Calculated properties

Fe6Al2O (Fm-3m) (spins 120° order) was studied in AM05, where its calculated band gap equals 0.00 eV.